Computed values

| crystal | symmetry | system | theory | remark | result |
|---|---|---|---|---|---|
| the reaction MoI4* + H* → MoI3* + HI* on Mo(110) precovered with 10.7 H per nm² | - | 1.12 nm² cell | optB88-vdW//rev-vdW-DF2 | the same calculation in rev-vdW-DF2 missed its lab check on clean surfaces' barriers; it may split as it lands; the barrier may be too high, as the path starts above the reactants' lowest state; close to its periodic image, so may depend on the cell's size; only an estimate, as no saddle converged | activation energy E$_a$ (reference: reactants adsorbed separately) 2.37 eV |
| the reaction Co(acac)2(g) + 2 SiH3CH3(g) → CoSi2(s) + 2 CH3CCH(g) + C2H4(g) + 2 HCHO(g) + 2 CO(g) + 5 H2(g) | - | acac: acetylacetonate | rev-vdW-DF2 | this method missed its lab check, putting depositions too far uphill | electronic energy of reaction 8.54 eV; ΔG at 200 °C with each gas at 1 bar 1.42 eV; ΔG at 300 °C with each gas at 1 bar 0.15 eV; ΔG at 400 °C with each gas at 1 bar -1.12 eV |
| amorphous indium zinc oxide with an atomic In:Zn ratio of 1:2 | - | Zn atom (bonded to 5 O; 3.79 Å from the defect) at an O vacancy (charge +2; the missing O was bonded to 2 In and 2 Zn; nearest metals Zn at 2.1 Å, Zn at 2.3 Å, In at 2.4 Å, In at 2.4 Å and Zn at 2.8 Å) | r2SCAN | not checked against measurements; a learned potential made the glass; includes a lasting rearrangement of the glass; without the cell's charged background, about 0.2 eV higher per unit of positive charge; with the core hole its sign may differ | initial-state zinc 1s core-electron binding energy minus its mean value in the film without defects -0.19 eV; defect-induced initial-state shift in the Zn 1s binding energy of the same atom 0.05 eV |
| otherwise H-covered Si(001)-2×1 | - | band of the umbrella of CH3 bonded to Si (one mode per cell) at the reacting site after the step SiH3CH3(g) → SiH3* + CH3* (at the two atoms of one dimer (bare Si and bare Si)), 2.4 nm² cell | rev-vdW-DF2 | not checked against measurements; the product may have lower forms | per-cell infrared absorption intensity for light polarized normal to the surface 4.5 km/mol |
| orthorhombic antipolar Hf$_{0.5}$Zr$_{0.5}$O$_2$ (space group No. 61, Pbca) containing uncompensated oxygen vacancies on 1.56% of the O sublattice | - | clamped to the polar phase's (111) plane at -2% biaxial strain, in its own lowest orientation, one quasi-random Hf16Zr16O63 cell | HSE06 on r2SCAN+rVV10 geometries | not checked against measurements | total energy relative to the ferroelectric orthorhombic (Pca2_1) film -17.6 meV per formula unit |
| amorphous In-Ga oxide (In:Ga = 2:1) | - | O atom (bonded to 3 In and 1 Ga; 2.81 Å from the defect) at interstitial H (charge -1; as a hydroxyl; nearest metals Ga at 2.4 Å, In at 2.7 Å, In at 2.8 Å, Ga at 2.8 Å and In at 3.0 Å) | r2SCAN | not checked against measurements; a learned potential made the glass; it may ionize in a larger cell; metals trap two of the electrons, and in HSE06 such forms are almost never as stable as charge +1; without the cell's charged background, about 0.2 eV higher per unit of positive charge; with the core hole its sign may differ | initial-state oxygen 1s core-electron binding energy minus its mean value in the film without defects -0.15 eV; defect-induced initial-state shift in the O 1s binding energy of the same atom -0.12 eV |
| Si$_2$H$_6$* → SiH$_3$SiH$_2$* + H* on the Si-terminated tetragonal MoSi$_2$(112) surface with 1.8 C$_6$H$_6$/nm² preadsorbed | - | 1.65 nm² cell | optB88-vdW//rev-vdW-DF2 | the same calculation in rev-vdW-DF2 missed its lab check on clean surfaces' barriers; DFT didn't follow the whole path; the clean surface's cell may differ in width; it binds differently on the clean surface | ΔΔE_TS (covered − clean, each vs. gas phase) -0.21 eV |
| amorphous indium gallium oxide with an atomic In:Ga ratio of 1:2 | - | Ga atom (bonded to 4 O; 3.02 Å from the defect) at an O vacancy (charge 0; the missing O was bonded to 3 Ga; nearest metals Ga at 1.5 Å, Ga at 1.5 Å, Ga at 2.4 Å, Ga at 3.0 Å and Ga at 3.0 Å) | LAK on r2SCAN geometries | such values missed their lab check; a learned potential made the glass | C_Q (e²qQ/h) of ⁷¹Ga 21.6 MHz |
| Hf$_{0.5}$Zr$_{0.5}$O$_2$ in space group Pca2₁ (No. 29) | - | (101) film at +3% biaxial strain, one quasi-random Hf16Zr16O64 cell, uniform polarization reversal with oxygen crossing the cation planes, through Pbcm | r2SCAN+rVV10 | - | V‡ per cation site 34.25 Å^3; theoretical E$_{gap}$ (at the transition state) 4.50 eV |
| zinc-blende gallium monoarsenide | - | pair made of a Ga-on-As antisite and a Ga-on-As antisite, charge +1, spin 1/2, about Cs symmetry, nucleus: As with 4 Ga at 2.44 to 2.47 Å, 4.18 Å from the atom with the most spin, mean of 2 alike | HSE06 | the ground state is unsure; the isotropic part lacks core polarization; in a test radical the isotropic part was over 25% off the all-electron value | ⁷⁵As isotropic hfcc 22.9 MHz; b(⁷⁵As) (anisotropic hf term, A∥ = a + 2b) 18.9 MHz |
| Cl on O's site in amorphous InGaZnO4 of low density (4.75 g/cm³) | - | at an O site originally bonded to Zn at 2.06 Å, In at 2.07 Å, In at 2.09 Å | r2SCAN | a learned potential made the glass; not checked against measurements; one site in one model; includes a lasting rearrangement of the glass | O vacancy filling energy relative to ½Cl$_2$ (q = 0 empty, q = +1 filled, E$_F$ at the CBM, negative if exothermic) -2.14 eV; O vacancy filling energy relative to ½Cl$_2$ (q = +2 empty, q = +1 filled, E$_F$ at the CBM, negative if exothermic) -2.77 eV |
| tetragonal ordered In$_{0.5}$Al$_{0.5}$P | P-4m2 | Cu-on-Al substitution | r2SCAN with HSE06 band edges | less sure for a partly filled d or f shell; this method missed its lab check | (-/2-) level relative to the valence band maximum 1.14 eV; (-/2-) level's depth below the conduction band minimum 1.13 eV |
| Si dangling bond back-bonded to two O and one Ge near the SiO$_2$/Ge(001) interface | - | 1.1 Å into the amorphous SiO2 from interface 2, total charge 0, reaction: Si• + HCl → Si-Cl + H | LC-ωPBE | one path at one site in one model; not checked against measurements | energy barrier from the initial state to the transition state 0.19 eV |
| reaction IrCp(CO)2* → IrCp(CO)* + CO* on Ir(111) precovered with 3.7 NH per nm² | - | 1.61 nm² cell | rev-vdW-DF2 | the layer has a lower arrangement that the search missed; the search may have missed a lower arrangement of the layer | Ir-C bond length in the transition state (breaking bond) 3.42 Å; magnitude of the imaginary vibrational wavenumber at the saddle point, slab kept rigid 162 1/cm; Q$_{ads}$^TS (Bader, net) -0.48 e; zero-point vibrational energy correction to the forward reaction barrier -0.02 eV |
| rhombohedral barium metatitanate | R3m | vanadium-on-Ti substitution | DD-RSH-CAM | - | nearest-neighbour V–O distance, charge state -3 2.13 Å; off-centre displacement of the V atom at charge -3 0.15 Å |
| beta-trisilicon tetranitride | - | pair made of a P-on-Si substitution and a Ge-on-Si substitution, net spin 1 μB at charge -2 and 0 μB at charge -3 | DD-r2SCAN | it has rearranged away from the named sites; one charge is never the lowest (negative U); the pair isn't bound at some charges; such barriers missed their lab check, and real ones can be far lower | classical electron trapping barrier from configuration-coordinate potential energy curves, defect charge -2 before capture 0.03 eV; Marcus barrier for electron capture in charge state -2 0.02 eV |